PET-OMat-S (machine-learned potential) run on monoclinic Sc5AsTe5 in C2/m (remark: without LO-TO splitting) finished: highest phonon wavenumber at q = 0 (without LO–TO splitting) = 234 1/cm